Calculated properties

clean W(110), reaction C8H17S* → C8H16 + SH* at a full inhibitor layer of 1-octanethiol (bound by OctSH → C8H17S* + ½ H2; 6.1 per nm²), in-plane cell area 1.48 nm² by r2SCAN+rVV10 (remark: the saddle may be that of another motion) -> Bader atomic charge of the S atom taking part in the reaction, at the transition state -0.85 e, Bader atomic charge of the H atom taking part in the reaction, at the transition state 0.15 e
TiN(100) (clean surface), reaction [C2H5S]* + Mo(CO)6 → [C2H5S]Mo(CO)5* + CO at a full inhibitor layer of ethanethiol (bound by EtSH → C2H5S* + ½ H2; 5.0 per nm²), in-plane cell area 1.78 nm² by r2SCAN+rVV10 (remark: an unconfirmed saddle; other bonds change too) -> Bader atomic charge of the S atom taking part in the reaction, at the transition state -0.49 e, Bader atomic charge of the Mo atom taking part in the reaction, at the transition state 1.48 e, Bader atomic charge of the C atom taking part in the reaction, at the transition state 1.11 e